DFT results

Crystal & Functional & net change in energy since the start [eV] \\
\hline
Si: the Si(001) surface with 1 B, 2 Cl and 3 Si added, structure dccd82 & PBEsol & -0.14 \\
HfO2: monoclinic HfO2 with 1 N, 1 Si and 1 H added, and 1 O removed, in charge state +2, structure 892dd3 & PBEsol & -0.10 \\